antiperovskite Fe3ZnC / DFT-PBEsol / calculated band gap: 0.00 eV
SrAgO2 (C2/m) / SOGGA11-X / calculated band gap: 3.31 eV
Li5CuO4 (C2/m), ε_biax = -0.5% in the (100) plane / sX-LDA / calculated band gap: 2.85 eV
B5PAs3Sb (R3m) / HISS+SOC / calculated band gap: 1.25 eV